First-principles data

With r²SCAN + harmonic transition-state theory, we obtain for a regular Si-O bond near the interface of SiO2 on relaxed Si0.25Ge0.75(001) (0.4 Å into the Si0.25Ge0.75 from interface 1, total charge 0, reaction: Si-O + H2 → Si-H + H-O) (remark: one path at one site in one model; the products have a lower arrangement; only H's modes are counted; no tunnelling; not checked against measurements) a reverse H/D kinetic isotope effect at 125 °C of 4.4 and a reverse H/D kinetic isotope effect at 400 °C of 2.7.
With r²SCAN+rVV10 + harmonic transition-state theory, we obtain for an O vacancy near the interface of amorphous Al2O3 on single-layer MoS2 (1.5 Å into the amorphous Al2O3 from interface 1, total charge +2, reaction: H in the O vacancy + H on a nearby anion → the vacancy + H2) (remark: one path at one site in one model; may include a change elsewhere in the stack; the products have a lower arrangement; only H's modes are counted; no tunnelling; not checked against measurements) a reverse H/D kinetic isotope effect at 125 °C of 1.9 and a reverse H/D kinetic isotope effect at 400 °C of 1.9.
Calculations on V_O near the nitrided SiO2/polar-face 4H-SiC interface (0.6 Å into the amorphous SiO2 from interface 2, the C face, (000-1), of 4H-SiC against nitrided SiO2, total charge +1, reaction: among the atoms of Si-H-C, a step that breaks C-H and forms C-Si and O-H) with r²SCAN + harmonic transition-state theory (remark: one path at one site in one model; a more direct path may be much lower; the products have a lower arrangement; only H's modes are counted; no tunnelling; not checked against measurements) yield a reverse H/D kinetic isotope effect at 125 °C of 3.3 and a reverse H/D kinetic isotope effect at 400 °C of 2.1.
With r²SCAN + harmonic transition-state theory, we obtain for an As dangling bond (backed by two Ga and one As) near the interface of Al2O3 on As-terminated GaAs(001) (1.2 Å into the GaAs from interface 1, the upper As-terminated (001) face of GaAs against Al2O3, total charge 0, reaction: As• + HF → As-F + H) (remark: one path at one site in one model; the released atom ends up bonded, not free; an end point may not be fully relaxed; more than one step, with one saddle converged; only H's modes are counted; no tunnelling; not checked against measurements) a reverse H/D kinetic isotope effect at 125 °C of 2.0 and a reverse H/D kinetic isotope effect at 400 °C of 1.6.
With r²SCAN + harmonic transition-state theory, we obtain for a regular Si-Si bond near the interface of SiO2 on Si(001) (model 2) (1.9 Å into the Si from interface 1, total charge +1, reaction: Si-H-Si → Si-Si + H on a nearby anion) (remark: one path at one site in one model; the products have a lower arrangement; only H's modes are counted; no tunnelling; not checked against measurements) a reverse H/D kinetic isotope effect at 125 °C of 5.0 and a reverse H/D kinetic isotope effect at 400 °C of 2.7.